Calculated properties

1. (111)-oriented bixbyite In2O3 with a clean surface, reaction In* + B(CH3)3(g) → [1 B in In's place]* + In(CH3)3(g) at a top In atom (originally bonded to 5 O), A = 1.78 nm² per surface cell: HSE06-D3(BJ)//r²SCAN+rVV10 (remark: not checked against measurements) conversion energy ΔE_conv 1.74 eV
2. Sr + In system (two neutral atoms in free space), lowest electronic state found, relative to the separated-atom limit: scalar-relativistic Hartree-Fock (remark: not checked against measurements) interatomic potential energy U(r) at r = 2.2 Å 4.096 eV, interatomic potential energy U(r) at r = 2.4 Å 2.129 eV, interatomic potential energy U(r) at r = 2.6 Å 1.032 eV, interatomic potential energy U(r) at r = 2.8 Å 0.465 eV
3. a Si dangling bond (backed by three Si) near the interface of SiO2 on Si(001) (model 3), 0.8 Å into the Si from interface 2, total charge -1, reaction: Si-H + H in a bond of the channel → bare Si + H2: r²SCAN (remark: one path at one site in one model; the bonds that change differ from those named; the reactants have a lower arrangement; the products have a lower arrangement; only H's modes are counted; the same calculation in HSE06 missed its lab check) ZPE(TS) − ZPE(initial state), H isotope -0.131 eV, ZPE correction to the forward barrier (D) -0.093 eV, ZPVE correction to the reverse reaction barrier with H -0.096 eV, ZPE correction to the reverse activation energy (D) -0.068 eV, zero-point energy correction to the reaction energy, with hydrogen -0.035 eV, zero-point vibrational energy (ZPVE) correction to the energy of reaction, deuterium case -0.025 eV
4. Er-doped m-Hf0.5Zr0.5O2 (P21/c), 6.25 cat% Er, with 1.56% compensating O vacancies, film constrained in plane to the (111) net of the polar phase, biaxially strained by +2%, own lowest-energy orientation, alloy modeled by one Hf15Zr15Er2O63 SQS: r²SCAN+rVV10 cell volume normalised by the number of cation sites 33.91 Å³, average in-plane normal stress, (σ1 + σ2)/2, tension positive -2.7 GPa
5. a free-standing (111) film of 5 cation layers cut from monoclinic (P21/c) ZrO2, with 4 H2O taken up on each face per 49 Å² cell: PBEsol on r²SCAN+rVV10 geometries (remark: the same calculation in r2SCAN+rVV10 missed its lab check) specific surface energy (mean of both faces, relative to the crystal and free H2O at 0 K) -0.23 J/m2, integral adsorption energy per H2O, starting from the uncovered film (negative for exothermic uptake) -1.166 eV
6. Er-doped m-HfO2 (P21/c), 18.8 cat% Er, with 4.69% compensating O vacancies, cell and ions relaxed to zero stress, single Hf26Er6O61 SQS cell: r²SCAN+rVV10 monoclinic angle 98.7 °, cell volume normalised by the number of cation sites 35.19 Å³
7. CH3C(O)CHC(CH2)O adsorbed on the Rh(111) surface: r²SCAN+rVV10//rev-vdW-DF2 (remark: the same calculation in rev-vdW-DF2 missed its lab check; the slab's lower magnetic state isn't used) formation energy relative to CH4(g), H2O(g) and H2(g) 4.65 eV
8. a-ZrO2 on a-Al2O3, Zr atom (bonded to 7 O at 2.06 to 2.45 Å; 2.1 Å from the defect's centre; 0.5 Å into the amorphous ZrO2 from the interface) at an O vacancy (charge +2; 0.6 Å into the amorphous ZrO2 from the interface) in a stack: HSE06 ΔSCF (remark: atoms' shifts narrowly missed their lab check; one small model of the interface; includes a wider rearrangement of the stack) ΔEB(Zr 3d) referenced to the average line position inside the a-ZrO2 layer without the defect 1.28 eV
9. IrAl [Pm-3m], free-standing 4.02 nm thick (110) film, 19 atomic layers, 300 K, current along [1-10]: RPBE on rescaled r²SCAN geometries (remark: not checked against measurements) ballistic conductance normalised to width 13.8 G₀/nm, Sharvin conductance per unit area 0.262 ×10¹⁵ S/m², ballistic conductance per area normalized to the bulk value 0.815, (σ/τ)/(σ/τ)_bulk at equal constant τ 0.621
10. iridium monosilicide (IrSi) [Pnma, #62], V_Ir-V_Si divacancy: PBEsol (remark: not checked against measurements; the perfect crystal would probably distort at 0 K; the crystal distorts easily, so it may depend on the cell; may not be converged with the cell's size) association energy for Si vacancy and Ir vacancy (positive if bound) 0.54 eV
11. SnF4(001) surface, reaction Sn* + 4 F* + CH3OH(g) → Sn vacancy + SnF3(OCH3)(g) + HF(g) at a top Sn atom (originally bonded to 6 F), A = 1.65 nm² per surface cell: HSE06-D3(BJ)//r²SCAN+rVV10 (remark: r2SCAN+rVV10 missed its lab check on which materials etch) overall reaction energy per removed atom 4.24 eV
12. an adlayer of atomic O on Si-terminated NiSi2(111), 1.15 nm² cell: rev-vdW-DF2 (remark: the surface itself rearranges; at best metastable in rev-vdW-DF2; may be far too high, as forms that rebuild the surface were set aside) eΦ at an adsorbate coverage of 11.3 per nm² 5.92 eV, Δq_Bader per adsorbate (mean, negative for electron gain) at 11.3 nm⁻² -1.51 e, eΦ at an adsorbate coverage of 13.0 per nm² 7.06 eV, Δq_Bader per adsorbate (mean, negative for electron gain) at 13.0 nm⁻² -1.47 e
13. gas-phase ion-pair formation e⁻ + Si(nBu)Cl2 → Si(nBu)Cl⁺ + Cl⁻ + e⁻: ωB97M-V//ωB97X-D3(BJ) (remark: not checked against measurements) reaction threshold energy from thermochemistry at 0 K 7.66 eV
14. aqueous cleavage of the Si-N bond of Si(NH2)2(OH)-NHSiH3 (a cluster model of silicon nitride) by acetic acid, associative pathway, 3 additional explicit waters, etchant concentration 1 mol/L: ωB97M-V/SMD//B3LYP-D4 (remark: this method missed its lab check) electronic energy of the pre-reaction complex with respect to the separated reactants -56.1 kJ mol⁻¹, electronic energy change from the separated reactants to the first transition state (forming the Si-O bond) -28.4 kJ mol⁻¹, electronic energy of INT1 (adduct) relative to the isolated reactants -65.5 kJ mol⁻¹, electronic energy of TS2 (H transfer) relative to the separated reactants -45.2 kJ mol⁻¹, electronic energy of the addition intermediate Int2 relative to the separated-reactant asymptote -78.0 kJ mol⁻¹, electronic energy ΔE of the third TS (transfer of H) measured from the isolated reactants -72.3 kJ mol⁻¹
15. W (110), bare, reaction C2H5O* + H2 → EtOH + H* at a full inhibitor layer of ethanol (bound by EtOH → C2H5O* + ½ H2; 6.7 per nm²), slab cell with a surface area of 1.48 nm²: RPBE//r²SCAN+rVV10 (remark: r2SCAN+rVV10 missed its lab check on layers' densities and losses; a barrierless path may exist; the saddle may be that of another motion) TS energy relative to separated reactants 0.63 eV, largest Ea from a path minimum 1.48 eV
16. rutile TiO2 with 2 In for Ti and 2 Cl for O in 8 formula units, lowest arrangement found, stress-free, space group Imma, the ideal rutile cell's axes a ≤ b: LDA (remark: not checked against measurements) lattice parameter a 4.784 angstrom, b 4.784 angstrom, lattice parameter c 3.083 angstrom, formula-unit volume 35.06 Å³, maximum lattice angle deviation from 90° 6.4 °